DFT results

Q: What does PBEsol on r2SCAN+rVV10 geometries give for a freestanding (-111)-oriented monoclinic HfO2 (P21/c) thin film with a thickness of 5 cation layers (44 Å² surface cell with 1 O chemisorbed on each side of the slab in a peroxide configuration) (remark: not checked against measurements)?
A: The surface energy γ (mean of both faces, relative to the crystal and free O2 at 0 K) is 1.2 J/m², the energy with respect to the bulk monoclinic (P21/c) phase and isolated O2 at 0 K is 335.0 meV per cation, the surface peroxide formation energy E_f per extra O atom (bare slab reference, O2 reservoir, negative if favorable) is 0.146 eV and the abs. face-to-face vacuum-level offset is 0.00 eV.

Q: What does r2SCAN+rVV10 give for a freestanding (100)-oriented monoclinic ZrO2 (P21/c) thin film with a thickness of 12 cation layers (zero adsorbate coverage) (remark: not checked against measurements)?
A: The surface energy γ (mean of both faces) is 2.0 J/m², the E − E(bulk monoclinic P21/c) is 281.0 meV per cation and the abs. face-to-face vacuum-level offset is 0.02 eV.

Task: estimate the r2SCAN+rVV10 result for a freestanding (-111)-oriented monoclinic Hf0.5Zr0.5O2 (P21/c) thin film with a thickness of 5 cation layers (Hf/Zr/Hf/Zr plane sequence, bare faces) (remark: not checked against measurements).
Answer: surface energy γ (mean of both faces) 1.4 J/m², E − E(bulk monoclinic P21/c) 392.1 meV per cation and abs. face-to-face vacuum-level offset 0.00 eV